LaAlO3 (Imma) by DFT-PBEsol -> energy of formation -3.42 eV per atom [lab value: La2Al2O6 (R-3c): formation enthalpy -3588 kJ/mol, or -3.7185 eV/atom (298 K)]
AsGaS₂Te (Imm2) by DFT-PBEsol -> energy of formation -0.13 eV per atom